amorphous mixed oxide of indium, gallium and zinc in the atomic proportions 4:1:1, In atom (with a share of the trapped electrons; neighbours O at 2.15, 2.20, 2.25 and 2.29 Å; nearest metal In at 2.90 Å; 2.04 Å from the defect) at an O vacancy holding one H (charge -1; as H on metal; the missing O was bonded to 4 In; nearest metals In at 1.6 Å, In at 2.0 Å, In at 2.3 Å, In at 2.7 Å and In at 3.8 Å) by LAK on r2SCAN geometries (remark: such values missed their lab check, which had only other elements; a learned potential made the glass; it may ionize in a larger cell; metals trap two of the electrons, and in HSE06 such forms are almost never as stable as charge +1; the sign means little, as η is near 1) → nuclear quadrupole interaction constant C_Q(¹¹⁵In) 305 MHz, quadrupole asymmetry parameter η 0.97
a-In-Ga-O (cation ratio In:Ga = 3:1), In atom (bonded to 7 O; to 6 O without the defect; 3.43 Å from the defect) at interstitial H (charge -1; as a hydroxyl; nearest metals Ga at 2.3 Å, In at 2.6 Å, In at 2.8 Å, Ga at 3.0 Å and In at 3.3 Å) by r²SCAN (remark: such values missed their lab check, which had only other elements; a learned potential made the glass; the structure isn't a minimum in HSE06; it may ionize in a larger cell; metals trap two of the electrons, and in HSE06 such forms are almost never as stable as charge +1; includes a lasting rearrangement of the glass) → nuclear quadrupole interaction constant C_Q(¹¹⁵In) -293 MHz, quadrupole asymmetry parameter η 0.25
amorphous mixed oxide of indium, gallium and zinc in the atomic proportions 10:1:1, In atom (bonded to 5 O; to 6 O without the defect; 2.35 Å from the defect) at an O vacancy (charge +2; the missing O was bonded to 2 In and 2 Zn; nearest metals Zn at 2.2 Å, In at 2.3 Å, In at 2.5 Å, Zn at 2.5 Å and In at 3.4 Å) by HSE06 on r2SCAN geometries (remark: such values missed their lab check, which had only other elements; a learned potential made the glass) → nuclear quadrupole interaction constant C_Q(¹¹⁵In) 262 MHz
amorphous InGaZnO4 (cooled at 270 K/ps), In atom (with a share of the trapped electrons; neighbours O at 2.16, 2.28, 2.37 and 2.57 Å; nearest metal Zn at 2.99 Å; 2.62 Å from the defect) at interstitial H (charge -1; as a hydroxyl; nearest metals In at 2.4 Å, In at 2.6 Å, Zn at 2.6 Å, Zn at 2.8 Å and Ga at 2.9 Å) by HSE06 on r2SCAN geometries (remark: such values missed their lab check, which had only other elements; a learned potential made the glass; it may ionize in a larger cell; metals trap two of the electrons, and in HSE06 such forms are almost never as stable as charge +1; includes a lasting rearrangement of the glass) → nuclear quadrupole interaction constant C_Q(¹¹⁵In) -262 MHz, quadrupole asymmetry parameter η 0.69
amorphous form of In<sub>2</sub>O<sub>3</sub>, In atom (bonded to 4 O and 1 H; to 5 O without the defect; 2.36 Å from the defect) at an O vacancy holding two H (charge 0; as two H on metals; the missing O was bonded to 4 In; nearest metals In at 2.1 Å, In at 2.2 Å, In at 2.4 Å, In at 2.9 Å and In at 3.9 Å) by r²SCAN (remark: such values missed their lab check, which had only other elements; a learned potential made the glass) → nuclear quadrupole interaction constant C_Q(¹¹⁵In) -259 MHz, quadrupole asymmetry parameter η 0.15
a-In-Zn-O (cation ratio In:Zn = 5:1), In atom (bonded to 5 O at 2.09 to 2.17 Å), defect-free, melt-quenched sample 7 by r2SCAN with semicore states (remark: such values missed their lab check, which had only other elements; a learned potential made the glass) → nuclear quadrupole interaction constant C_Q(¹¹⁵In) 234 MHz
amorphous In-Zn oxide (In:Zn = 1:1), In atom (bonded to 6 O; 3.71 Å from the defect) at an O vacancy (charge 0; the missing O was bonded to 2 In and 2 Zn; nearest metals In at 1.7 Å, In at 2.0 Å, Zn at 2.1 Å, Zn at 2.5 Å and In at 3.6 Å) by r²SCAN (remark: such values missed their lab check, which had only other elements; a learned potential made the glass) → nuclear quadrupole interaction constant C_Q(¹¹⁵In) -116 MHz, quadrupole asymmetry parameter η 0.85
amorphous mixed oxide of indium, gallium and zinc in the atomic proportions 2:1:3, In atom (bonded to 6 O; 3.60 Å from the defect) at an O vacancy holding one H (charge -1; as H on metal; the missing O was bonded to 2 In and 2 Zn; nearest metals Zn at 1.5 Å, In at 1.7 Å, Zn at 2.1 Å, In at 2.5 Å and In at 3.5 Å) by LAK on r2SCAN geometries (remark: such values missed their lab check, which had only other elements; a learned potential made the glass; it may ionize in a larger cell; metals trap two of the electrons, and in HSE06 such forms are almost never as stable as charge +1) → nuclear quadrupole interaction constant C_Q(¹¹⁵In) 168 MHz
a-In-Zn-O (cation ratio In:Zn = 1:2), In atom (bonded to 5 O; 3.45 Å from the defect) at an O vacancy holding one H (charge +1; as H on metal; the missing O was bonded to 1 In and 3 Zn; nearest metals Zn at 1.9 Å, Zn at 2.0 Å, In at 2.3 Å, Zn at 2.6 Å and Zn at 3.4 Å) by r²SCAN (remark: such values missed their lab check, which had only other elements; a learned potential made the glass) → nuclear quadrupole interaction constant C_Q(¹¹⁵In) -164 MHz, quadrupole asymmetry parameter η 0.37
amorphous In-Ga-Zn oxide (In:Ga:Zn = 3:2:1), In atom (bonded to 5 O at 2.02 to 2.38 Å), defect-free, quenched sample 7 by r2SCAN with semicore states (remark: such values missed their lab check, which had only other elements; a learned potential made the glass) → nuclear quadrupole interaction constant C_Q(¹¹⁵In) 220 MHz
amorphous mixed oxide of indium, gallium and zinc in the atomic proportions 3:1:2, In atom (bonded to 6 O; 3.59 Å from the defect) at interstitial H (charge -1; as H on metal; nearest metals In at 1.8 Å, Zn at 2.0 Å, Ga at 2.7 Å, In at 2.8 Å and Zn at 2.9 Å) by HSE06 on r2SCAN geometries (remark: such values missed their lab check, which had only other elements; a learned potential made the glass; usually not the lowest form at this charge; includes a lasting rearrangement of the glass) → nuclear quadrupole interaction constant C_Q(¹¹⁵In) 164 MHz
a-In-Zn-O (cation ratio In:Zn = 2:1), In atom (bonded to 5 O; 2.98 Å from the defect) at interstitial H (charge -1; as H on metal; nearest metals In at 1.8 Å, Zn at 2.2 Å, Zn at 2.5 Å, In at 2.7 Å and In at 3.0 Å) by LAK on r2SCAN geometries (remark: such values missed their lab check, which had only other elements; a learned potential made the glass; usually not the lowest form at this charge; includes a lasting rearrangement of the glass) → nuclear quadrupole interaction constant C_Q(¹¹⁵In) -162 MHz
amorphous mixed oxide of indium, gallium and zinc in the atomic proportions 2:1:2, In atom (bonded to 5 O at 2.09 to 2.23 Å), defect-free, melt-quenched sample 6 by r2SCAN with semicore states (remark: such values missed their lab check, which had only other elements; a learned potential made the glass) → nuclear quadrupole interaction constant C_Q(¹¹⁵In) 99 MHz
amorphous In-Ga-Zn oxide (In:Ga:Zn = 1:1:2), In atom (with a share of the trapped electrons; neighbours O at 2.14, 2.20 and 2.21 Å; nearest metal Zn at 2.57 Å; 1.72 Å from the defect) at an O vacancy holding one H (charge -1; as H on metal; the missing O was bonded to 1 In, 1 Ga and 2 Zn; nearest metals In at 1.7 Å, Zn at 2.1 Å, Zn at 2.2 Å, Ga at 2.6 Å and Ga at 3.5 Å) by LAK on r2SCAN geometries (remark: such values missed their lab check, which had only other elements; a learned potential made the glass; metals trap two of the electrons, and in HSE06 such forms are almost never as stable as charge +1) → nuclear quadrupole interaction constant C_Q(¹¹⁵In) -402 MHz, quadrupole asymmetry parameter η 0.56
amorphous mixed oxide of indium, gallium and zinc in the atomic proportions 1:2:1, In atom (bonded to 5 O; 3.45 Å from the defect) at an O vacancy (charge +2; the missing O was bonded to 1 In and 2 Ga; nearest metals In at 2.4 Å, Ga at 2.4 Å, Zn at 2.7 Å, Zn at 2.8 Å and Zn at 3.0 Å) by HSE06 on r2SCAN geometries (remark: such values missed their lab check, which had only other elements; a learned potential made the glass) → nuclear quadrupole interaction constant C_Q(¹¹⁵In) -253 MHz
amorphous mixed oxide of indium, gallium and zinc in the atomic proportions 5:1:6, In atom (with a share of the trapped electrons; neighbours O at 2.13, 2.24, 2.32 and 2.38 Å; nearest metal In at 2.84 Å; 3.28 Å from the defect) at interstitial H (charge -1; as a hydroxyl; nearest metals In at 2.7 Å, Zn at 2.7 Å, Ga at 2.8 Å, Zn at 2.8 Å and Zn at 3.3 Å) by r²SCAN (remark: such values missed their lab check, which had only other elements; a learned potential made the glass; it may ionize in a larger cell; metals trap two of the electrons, and in HSE06 such forms are almost never as stable as charge +1) → nuclear quadrupole interaction constant C_Q(¹¹⁵In) -304 MHz, quadrupole asymmetry parameter η 0.44
amorphous In-Ga oxide (In:Ga = 1:5), In atom (bonded to 6 O at 2.08 to 2.36 Å), defect-free, quenched sample 4 by r2SCAN with semicore states (remark: such values missed their lab check, which had only other elements; a learned potential made the glass) → nuclear quadrupole interaction constant C_Q(¹¹⁵In) -154 MHz
a-In-Ga-O (cation ratio In:Ga = 1:1), In atom (bonded to 7 O at 2.08 to 2.38 Å), defect-free, melt-quenched sample 8 by LAK on r2SCAN geometries (remark: such values missed their lab check, which had only other elements; a learned potential made the glass) → nuclear quadrupole interaction constant C_Q(¹¹⁵In) -158 MHz
a-In-Ga-O (cation ratio In:Ga = 2:1), In atom (bonded to 6 O at 2.10 to 2.30 Å), defect-free, melt-quenched sample 5 by LAK on r2SCAN geometries (remark: such values missed their lab check, which had only other elements; a learned potential made the glass) → nuclear quadrupole interaction constant C_Q(¹¹⁵In) -147 MHz
amorphous In-Ga-Zn oxide (In:Ga:Zn = 2:1:1), In atom (bonded to 5 O and 1 H; to 6 O without the defect; 2.02 Å from the defect) at an O vacancy with one H 2.6 Å away (charge -1; as H on metal; the missing O was bonded to 1 In, 1 Ga and 2 Zn; the metals nearest to the vacant site are Ga at 1.6 Å, In at 1.7 Å, Zn at 2.2 Å, Zn at 2.3 Å and Zn at 3.6 Å) by HSE06 on r2SCAN geometries (remark: such values missed their lab check, which had only other elements; a learned potential made the glass; metals trap two of the electrons, and in HSE06 such forms are almost never as stable as charge +1; the sign means little, as η is near 1) → nuclear quadrupole interaction constant C_Q(¹¹⁵In) 196 MHz
amorphous In-Ga-Zn oxide (In:Ga:Zn = 3:1:1), In atom (with a share of the trapped electrons; neighbours O at 2.21, 2.23, 2.29 and 2.42 Å; nearest metal In at 3.22 Å; 1.77 Å from the defect) at an O vacancy (charge 0; the missing O was bonded to 4 In; nearest metals In at 1.8 Å, In at 2.1 Å, In at 2.4 Å, In at 2.6 Å and In at 3.8 Å) by LAK on r2SCAN geometries (remark: such values missed their lab check, which had only other elements; a learned potential made the glass) → nuclear quadrupole interaction constant C_Q(¹¹⁵In) 234 MHz, quadrupole asymmetry parameter η 0.17
amorphous In-Ga oxide (In:Ga = 1:2), In atom (bonded to 6 O; to 5 O without the defect; 3.64 Å from the defect) at interstitial H (charge -1; as H on metal; nearest metals Ga at 1.7 Å, In at 1.9 Å, Ga at 3.0 Å, Ga at 3.3 Å and In at 3.3 Å) by LAK on r2SCAN geometries (remark: such values missed their lab check, which had only other elements; a learned potential made the glass; usually not the lowest form at this charge; the sign means little, as η is near 1) → nuclear quadrupole interaction constant C_Q(¹¹⁵In) 125 MHz
amorphous In-Ga-Zn oxide (In:Ga:Zn = 2:3:1), In atom (bonded to 6 O; to 5 O without the defect; 2.74 Å from the defect) at interstitial H (charge -1; as a hydroxyl; nearest metals In at 2.6 Å, Ga at 2.6 Å, In at 2.7 Å, Ga at 2.8 Å and In at 2.8 Å) by r²SCAN (remark: such values missed their lab check, which had only other elements; a learned potential made the glass; metals trap two of the electrons, and in HSE06 such forms are almost never as stable as charge +1; includes a lasting rearrangement of the glass) → nuclear quadrupole interaction constant C_Q(¹¹⁵In) 216 MHz, quadrupole asymmetry parameter η 0.86
amorphous In-Ga-Zn oxide (In:Ga:Zn = 4:2:3), In atom (bonded to 6 O; 3.97 Å from the defect) at an O vacancy holding one H (charge -1; as H on metal; the missing O was bonded to 3 In and 1 Zn; nearest metals In at 2.0 Å, In at 2.0 Å, Zn at 2.3 Å, In at 2.7 Å and Zn at 3.2 Å) by HSE06 on r2SCAN geometries (remark: such values missed their lab check, which had only other elements; a learned potential made the glass; it may ionize in a larger cell; metals trap two of the electrons, and in HSE06 such forms are almost never as stable as charge +1) → nuclear quadrupole interaction constant C_Q(¹¹⁵In) -185 MHz